{"compound": "InGa2AlSb3As", "space_group": "P1", "method": "HISS", "Vickers hardness (empirical model) [GPa]": 5.594, "polycrystalline longitudinal elastic wave velocity vl [km/s]": 4.557, "speed of sound (shear waves, polycrystal) [km/s]": 2.644, "θD from elastic constants [K]": 286.8}
{"compound": "AlInGa4PAs5", "space_group": "Pmm2", "method": "DFT-PBEsol", "Vickers hardness (empirical model) [GPa]": 6.097, "polycrystalline longitudinal elastic wave velocity vl [km/s]": 4.992, "speed of sound (shear waves, polycrystal) [km/s]": 2.857, "θD from elastic constants [K]": 331.7}
{"compound": "monoclinic Al2In3NAs4", "space_group": "Cm, #8", "method": "DFT-PBEsol", "Vickers hardness (empirical model) [GPa]": 5.114, "polycrystalline longitudinal elastic wave velocity vl [km/s]": 4.729, "speed of sound (shear waves, polycrystal) [km/s]": 2.556, "θD from elastic constants [K]": 299.5}
{"compound": "monoclinic Sn3Si2Ge4C3", "space_group": "Cm, #8", "method": "DFT-PBEsol", "Vickers hardness (empirical model) [GPa]": 9.128, "polycrystalline longitudinal elastic wave velocity vl [km/s]": 5.648, "speed of sound (shear waves, polycrystal) [km/s]": 3.321, "θD from elastic constants [K]": 413.2}